Calculated properties

IrNi2Nb2 in P4/mbm, 193Ir Mössbauer spectrum by r²SCAN -> quadrupole splitting (Ir) 3.49 mm/s, field gradient Vzz (Ir) 22.6 ×10²¹ V/m², field gradient's asymmetry (Ir) 0.00
Ba8As3P2 in P2/m by r2SCAN+rVV10 -> energy above hull 94 meV/atom, cohesive energy 3.80 eV/atom, density 4.28 g/cm³
Co2MnLa in Pmmn by r2SCAN + SOC -> orbital moments (spins along a, La) -0.027 μB, orbital moments (spins along a, Mn) 0.000 μB, orbital moments (spins along c, La) -0.012 μB, orbital moments (spins along c, Mn) 0.026 μB
RuFe2Hf3 in P4/mmm by r²SCAN -> Neel temperature 430 K, magnon bandwidth 375 meV, fastest magnon speed 73 km/s
AlVO4 in P2/c by r²SCAN -> electron polaron mass 5.8 m_e, hole polaron mass 2.1 m_e
ZrMnSe3 in P2_1/m by r²SCAN -> Curie Weiss temperature -283 K
ScAuSrSe3 in C2/m by r²SCAN -> field gradient Vzz (Au) 11.2 ×10²¹ V/m², field gradient's asymmetry (Au) 0.31
Au2PtPd9 in P4/mmm, 197Au Mössbauer spectrum by r²SCAN -> quadrupole splitting (Au) 0.12 mm/s, field gradient Vzz (Au) 1.16 ×10²¹ V/m², field gradient's asymmetry (Au) 0.00